First-principles data

TaNbCN (P3m1), O substituting for N, 25% O; BLYP; N(E) within ~0.4 eV of EF 0.438 states/eV per atom
InAlSbBi (R3m), (11-20) surface, 9.2 Å film; SCAN; theoretical bandgap 0.73 eV
CuAu-type PtNi, (110)-oriented surface, 7.6 Å thick; DFT-PBEsol; theoretical bandgap 0.00 eV [experimental value: bulk Pt0.5Ni0.5 (alloy, disordered fcc, Fm-3m): band gap = 0 eV (a metal, no gap)]
rock-salt CaS (Fm-3m), (001) surface, 8.5 Å film; DFT-PBEsol; γ_surf 0.49 J/m²
CsRbNiF6 (F-43m), K substituting for Rb, 1 in 4; DFT-PBEsol; unit-cell parameter a 8.643 Å; mean distance between the dopant and its 12 nearest neighbours 3.047 Å; atomic volume change ΔΩ/Ω0 -0.738 %
Al6N4AsP (Cm); MACE-MPA-0 (machine-learned potential); Hill-averaged shear modulus GH 68.83 GPa; Hill Young's modulus EH 178.2 GPa; frequency of the highest optical mode at Γ in the computed cell 609.9 1/cm; ΔE_mix vs. Imm2 Al3N2P and Imm2 Al3N2As 3.189 meV per atom; Poisson's ratio νH in the Hill approximation 0.295; Vickers hardness (empirical model) 10.39 GPa
zincblende GaAs (#216), Fe_{Ga}, 1 of 16 replaced; DFT-PBE (remark: doubtful: the moment doesn't fit the electron count, so bands are partly filled on this k-mesh); theoretical HOMO-LUMO gap 0.000 eV
cubic Hf1 O4 Sn1 (#216), neutral V_{Hf}, calculated in a cell of 24 atoms; DFT-PBE (remark: doubtful); highest spin moment of any atom 0.763 μB